Simulation summary

1. amorphous InGaZnO4, O atom (bonded to 2 In, 1 Ga and 1 Zn; to 2 In and 2 Ga without the defect; 3.10 Å from the defect) at an O vacancy (charge 0; the missing O was bonded to 1 In and 2 Ga; nearest metals Ga at 1.6 Å, Ga at 1.8 Å, In at 2.3 Å, Zn at 2.9 Å and Zn at 3.0 Å): r2SCAN (remark: such values missed their lab check; a learned potential made the glass) ¹⁷O NMR quadrupolar coupling parameter C_Q -3.14 MHz, asymmetry η_Q of the quadrupole coupling tensor 0.61